Computed values

- Ca6SnO8 [Fm-3m]: PBEsol, with HSE06's band energies share of electron resistivity from LA and TA phonon scattering (nearest 5%) 0.00 %, electron transport relaxation time τ<sub>e</sub> 30 fs, electron mobility along the highest-mobility axis (full matrix elements) 120 cm²/Vs, abs(S) at n<sub>e</sub> = 10¹⁸ cm⁻³ (same model) 330 μV K⁻¹, DOS effective mass m*<sub>d</sub> of electrons with HSE06 band energies 0.41 m_e, μ(m*<sub>DOS</sub>/m<sub>0</sub>)^(3/2) for electrons 32 cm²/Vs
- pyrite-type MgSe<sub>2</sub>: G0W0 with the Bethe-Salpeter equation (from r2SCAN) lowest direct exciton energy (G0W0+BSE) 3.14 eV, calculated electron–hole binding energy counted in the optical gap E<sub>opt</sub> 0.30 eV
- Na<sub>2</sub>ZnSiO<sub>4</sub> [#7], temperature: 300: DFT (r2SCAN) maximum directional lattice thermal conductivity at room temperature from the Boltzmann transport equation with r2SCAN 6.66 W m⁻¹ K⁻¹, κ<sub>L</sub> (avg., isotopically pure, 300 K, r2SCAN-BTE) 5.34 W m⁻¹ K⁻¹, τ<sub>4ph</sub>⁻¹/τ<sub>tot</sub>⁻¹ for heat-carrying modes (r2SCAN-BTE, T = 300 K) 11.7 %, phonon mean free path at 50% cumulative lattice thermal conductivity at room temperature (BTE, r2SCAN) 56.5 nm, r2SCAN phonon thermal conductivity in the a direction at room temperature from Boltzmann transport theory 5.14 W m⁻¹ K⁻¹, b-axis lattice thermal conductivity at room temperature from the Boltzmann transport equation with r2SCAN 4.15 W m⁻¹ K⁻¹
- ZrNi<sub>4</sub>P<sub>2</sub> [#136]: phonons alone in r2SCAN, at 300 K electronic mean free path ℓ at room temperature from r²SCAN, with any spin–orbit coupling correction included 3.2 nm, phonon-limited electrical resistivity at room temperature (r2SCAN, including any spin-orbit correction) 42.97 μΩ·cm
- V<sub>8</sub>O<sub>15</sub> [#2]: DFT (r2SCAN) site magnetic moment (max.) 1.14 Bohr magnetons, magnetization 0.51 T, absolute DOS spin polarization at E<sub>F</sub> 100 %, ferromagnetic stabilization energy relative to the lowest competing magnetic order 14 meV per magnetic atom
- Ba2LuBiO6 [R-3]: DFT (r2SCAN) r2SCAN electronic dielectric constant 4.60
- Gd<sub>2</sub>Cu<sub>2</sub>As<sub>3</sub>O(103) surface [#11]: DFT (r2SCAN) surface energy per unit area 1.0 J/m^2
- Cr<sub>2</sub>VTe<sub>4</sub> [#12]: r2SCAN, with independent particles thin-film extinction coefficient (k) at λ = 365 nm 1.79, thin-film refractive index (n) at λ = 365 nm 2.85